Computed values

Task: estimate the DFT-r2SCAN result for the hafnium zinc carbide Hf3ZnC2 (space group #194).
Answer: ε_2^inter(0.5 eV) 40, ε_2^inter(0.75 eV) 42, ε_2^inter(1 eV) 41, ε_2^inter(1.25 eV) 21, ε_2^inter(1.5 eV) 17 and ε_2^inter(2 eV) 12

Q: What does DFT-HSE06 give for the zirconium titanium sulfide Zr2TiS4 (space group #12)?
A: The maximum magnitude of the atomic-sphere moment μ(Ti) is 0.93 Bohr magnetons.